Task: estimate the r2SCAN+rVV10 result for Cl<sub>4</sub>H<sub>2</sub>Pb<sub>2</sub> (P2<sub>1</sub>/c, #14).
Answer: m<sub>e</sub>* 0.75 mₑ

Q: What does GLLB-SC give for Na2SeS (P63mc) (+0.8% biaxial strain in the (10-10) plane)?
A: The m<sub>e</sub>* is 0.49 mₑ.

Task: estimate the PBEsol result for Hf<sub>2</sub>N<sub>2</sub>O (C2/m, #12) ((001) biaxial strain, ε = +2%).
Answer: m<sub>e</sub>* 1.02 mₑ

Q: What does r2SCAN+D3(BJ) give for sulfur dioxide (SO<sub>2</sub>) (Aea2, #41) (uniaxial [010] strain of +2%)?
A: The m<sub>e</sub>* is 2.47 mₑ.

Task: estimate the AM05 result for AgAsF<sub>4</sub> (Pmn2<sub>1</sub>, #31) (lattice parameters set to AgSbF<sub>4</sub> values).
Answer: m<sub>e</sub>* 0.75 mₑ

Task: estimate the PBEsol result for Ca4Sb2S (I4/mmm).
Answer: m<sub>e</sub>* 0.29 mₑ

Task: estimate the N12 result for C<sub>7</sub>H<sub>7</sub>NO<sub>3</sub>Se (P-1, #2) (remark: doubtful).
Answer: m<sub>e</sub>* 3.56 mₑ

Task: estimate the optB88-vdW result for a 2D form of ordered W<sub>0.5</sub>Mo<sub>0.5</sub>S<sub>1.5</sub>Te<sub>0.5</sub>.
Answer: m<sub>e</sub>* 0.47 mₑ

Task: estimate the HSE06 result for ClCoTe (P-1, #2) (lattice parameters set to CoSeCl values) (remark: doubtful).
Answer: m<sub>e</sub>* 0.85 mₑ

Task: estimate the LDA result for BiFS (P6<sub>3</sub>mc, #186) (lattice parameters set to BiSeF values).
Answer: m<sub>e</sub>* 0.46 mₑ

Task: estimate the LDA result for Sn3As4 (P-43m) (at 3 GPa).
Answer: m<sub>e</sub>* 0.23 mₑ

Measurements on unstrained In2O3 (Ia-3) find an electron mass of 0.3 m_e (crystalline).
Q: What does PBEsol give for In2O3 (Pbcn) (+2.4% shear strain between [001] and [010])?
A: The m<sub>e</sub>* is 0.14 mₑ.

Task: estimate the rVV10 result for nitrogen dioxide (NO<sub>2</sub>) (P-1, #2) (remark: doubtful).
Answer: m<sub>e</sub>* 1.83 mₑ

Q: What does mBJ give for C<sub>7</sub>H<sub>3</sub>F<sub>2</sub>N (P2<sub>1</sub>/m, #11) (external pressure of 3 GPa)?
A: The m<sub>e</sub>* is 6.87 mₑ.

Q: What does PBEsol give for sinoite (disilicon dinitride oxide) (shear strain of +3.6% between the [100] and [010] directions)?
A: The m<sub>e</sub>* is 0.46 mₑ.

Q: What does r2SCAN give for AgAlMg<sub>2</sub>Te<sub>4</sub> (I-42m, #121) ((100) biaxial strain, ε = -0.5%)?
A: The m<sub>e</sub>* is 0.17 mₑ.